{"compound": "NbWS4", "space_group": "Cmmm", "method": "PET-OMAD-S (machine-learned potential)", "volume [Å³ per atom]": 18.8}
{"compound": "Zn₃Al₅", "space_group": "P2/m", "method": "DFT-r2SCAN", "calculated band gap [eV]": 0.00}